[dielectric-dependent PBE0] amorphous Y0.9Si0.1O1.55 on 4H-SiC (remark: a learned potential made the glass): theoretical insulator band gap = 6.02 eV
[dielectric-dependent PBE0] a-Zn0.8B0.2O1.1 on top of GaN (remark: a learned potential made the glass): theoretical insulator band gap = 4.20 eV
[dielectric-dependent PBE0] a-Hf0.5Si0.5O1.45N0.36 on top of GaN (remark: a learned potential made the glass): theoretical insulator band gap = 5.80 eV
[dielectric-dependent PBE0] amorphous Hf0.8Al0.2O1.9 on GaN (remark: a learned potential made the glass): theoretical insulator band gap = 6.39 eV
[dielectric-dependent PBE0] a-Si0.6Nb0.4O1.6N0.4 on top of GaN (remark: a learned potential made the glass): theoretical insulator band gap = 5.20 eV
[dielectric-dependent PBE0] amorphous Al0.8Ca0.2O1.4 on GaN (remark: a learned potential made the glass): theoretical insulator band gap = 6.99 eV
[dielectric-dependent PBE0] a-P0.8La0.2O2.3 on top of 4H-SiC (remark: a learned potential made the glass): theoretical insulator band gap = 9.03 eV
[dielectric-dependent PBE0] a-La0.9Hf0.1O1.55 on top of GaN (remark: a learned potential made the glass): theoretical insulator band gap = 5.16 eV